Computed values

At the r2SCAN+rVV10 level, MgNbI6 [#22] shows a ρ of 5.01 g/cm^3, a cohesive energy per atom of 2.93 eV per atom and a DOS at EF of 0.139 per eV per atom.